harmonic transition-state theory on rev-vdW-DF2 gives the reaction Mo((CH3)3CN)2(N(CH3)2)2* → Mo((CH3)3CN)2(CH3NCH2)(N(CH3)2)* + H* on Mo(110) precovered with 1.7 N(CH3)2 per nm² (1.75 nm² cell) (remark: this method missed its lab check on clean surfaces' barriers; may be too fast, as any rise to the separated fragments isn't counted) a log10 of the forward rate constant in s⁻¹ (200 °C) of 9.0, a log10 of the forward rate constant in s⁻¹ (300 °C) of 9.7, a log10 of the forward rate constant in s⁻¹ (400 °C) of 10.2 and a log10 of the reaction probability per collision from the gas (300 °C, if the layer doesn't block it) of 0.0.
harmonic transition-state theory on r2SCAN+rVV10//rev-vdW-DF2 predicts that the reaction CCHCHCHC* → CHCHC* + CHC* on Ru(10-11) (remark: the same calculation in rev-vdW-DF2 missed its lab check on barriers) has a log10 of the forward rate constant in s⁻¹ (200 °C) of 2.0, a log10 of the forward rate constant in s⁻¹ (300 °C) of 3.9, a log10 of the forward rate constant in s⁻¹ (400 °C) of 5.3 and a log10 of the backward rate constant in s⁻¹ (300 °C, per site at unit coverages) of 2.1.